SiGe (space group I-4m2) | r²SCAN | DOS near E_F (about ±0.2 eV) 0.339 states/eV per atom | average Fermi velocity 13.71 10⁵ m/s
In3Mg (space group Pm-3m, cubic) | MACE-MPA-0 (machine-learned potential) | G_Hill 9.09 GPa | aggregate Young's modulus Y (VRH) 25.19 GPa | elastic stiffness constant C11 47.70 GPa | elastic stiffness constant C12 31.04 GPa | elastic stiffness constant C44 9.64 GPa | Poisson's ratio ν_H in the Hill approximation 0.385
ZrNF (space group F-43m, cubic) | GGA-PBEsol | cell volume per atom 11.4 Å^3/atom
BiSbTe3, atomically thin sheet | HSE06@PBE | theoretical energy band gap 1.14 eV
2H-SiC | PW91 | theoretical energy band gap 2.34 eV; vs experiment: band gap = 3.3 eV (2H)
Ge3Si5 (space group Cmm2, orthorhombic), -0.8% uniaxial deformation along [010] | r²SCAN | a 7.804 angstrom | b-axis lattice constant 7.745 angstrom | unit-cell parameter c 5.532 angstrom | ρ 3.559 g/cm³ | nearest-neighbor distance averaged over all atoms 2.371 angstrom | minimum distance from Si to its nearest neighbors 2.357 angstrom
Ba2Hf2N3F3 (space group P4mm) | GGA-PBE | cell volume per atom 17.5 Å^3/atom
RhPtCoFe (space group Pmmm, orthorhombic), keeping the FeCoPtNi lattice | WC | total magnetic moment per atom 1.11 μB per atom
TiSiO4 (space group Cmmm, orthorhombic) | GGA-PBE | cell volume per atom 9.4 Å^3/atom
NbLaPb2O6 (space group Pmm2, orthorhombic), -2% uniaxial deformation along [001] | GGA-PBE (remark: doubtful) | directionally averaged hole effective mass (harmonic mean) 0.961 m_0
Co6PtNi (space group P-6m2), +2% uniaxial strain along [11-20] | LDA | total magnetic moment per atom 1.34 μB per atom
NbTaO5 (space group P2/m, monoclinic), (001) plane strained biaxially by +0.75% | GGA-PBEsol (remark: doubtful) | directionally averaged hole effective mass (harmonic mean) 5.162 m_0
Ta2YLaO8 (space group P2, monoclinic), shear strain of +3% between the [010] and [100] directions | GGA-PBE | directionally averaged hole effective mass (harmonic mean) 2.362 m_0 | total energy per atom referenced to zero strain 2.139 meV atom⁻¹ | shear stress component 1.702 GPa
TiSi2GeO8 (space group P-1), on the lattice of SnSi2GeO8 | LDA (remark: doubtful) | electron effective mass 1.98 m_0
AlGa3O6 (space group Cm, monoclinic), (001) plane strained biaxially by -1.5% | GFN1-xTB (tight binding) | cell volume per atom 10.8 Å^3/atom
WTiN2 (space group R-3m, rhombohedral), P = 3 GPa | GGA-PBEsol | cell volume per atom 9.6 Å^3/atom